Q: What does DFT-r2SCAN give for Pt2Al [Pnma, No. 62]?
A: The ε2^inter(0.5 eV) is 54, the ε2^inter(0.75 eV) is 47, the ε2^inter(1 eV) is 33, the ε2^inter(1.25 eV) is 33, the ε2^inter(1.5 eV) is 32 and the ε2^inter(2 eV) is 22.

Task: estimate the r2SCAN+rVV10 result for CsCuZrTeS2 [Cmcm, No. 63].
Answer: centroid of the occupied Te 5s PDOS (EF = 0) -11.98 eV, Te 5p orbital occupancy per atom 4.7, centroid of the occupied Te 5p PDOS (EF = 0) -3.37 eV, S 3p orbital occupancy per atom 4.8 and centroid of the occupied S 3p PDOS (EF = 0) -4.07 eV

Q: What does DFT-r2SCAN give for Zr2As3Se [P4mm, No. 99]?
A: The 11 component of the elastic stiffness tensor in Voigt notation is 187 GPa, the 12 component of the elastic stiffness tensor in Voigt notation is 94.4 GPa, the 13 component of the elastic stiffness tensor in Voigt notation is 66.5 GPa, the 33 component of the elastic stiffness tensor in Voigt notation is 220 GPa, the 44 component of the elastic stiffness tensor in Voigt notation is 61.9 GPa and the 66 component of the elastic stiffness tensor in Voigt notation is 81.8 GPa.

Q: What does r2SCAN+rVV10 give for Ba2RuCuN [P4/mmm, No. 123] (remark: metallic, and in good metals electrons carry most of the heat)?
A: The bulk-to-shear modulus ratio is 2.14, the compressional wave velocity is 4.12 km/s, the sound velocity vT (shear mode) is 2.21 km/s, the average sound velocity is 2.47 km/s, the Debye temperature (ΘD) is 253 K and the minimum phonon thermal conductivity is 0.57 W m-1 K-1.